At the r²SCAN level, an additional C atom in a-WN (in one cell, at the most stable site, with nearby atoms W 2.01, W 2.01, W 2.22, W 2.22, W 2.31 Å away, without zero-point energy) (remark: not checked against measurements; a most stable site has a host atom moved to another place, and a lower one may have been missed; a learned potential made the glass) shows an E_sol per atom at the most stable site, diamond reference of 0.14 eV.
According to PBEsol on rescaled r2SCAN geometries, an additional He atom in a-Ta2N (in one cell, at the most stable site, with nearby atoms Ta 1.98, N 2.37, Ta 2.50 Å away, without zero-point energy) (remark: not checked against measurements; a most stable site has a host atom moved to another place, and a lower one may have been missed; a learned potential made the glass) has a solution energy at the most stable site per atom, from He gas of 1.35 eV.
At the PBEsol on rescaled r2SCAN geometries level, an additional C atom in a-Ta50C25N25 (in one cell, at the most stable site, with nearby atoms C 1.46, Ta 2.14, Ta 2.28, Ta 2.39, Ta 2.46, Ta 2.47, Ta 2.68 Å away, without zero-point energy) (remark: not checked against measurements; a learned potential made the glass) shows an E_sol per atom at the most stable site, diamond reference of -0.44 eV.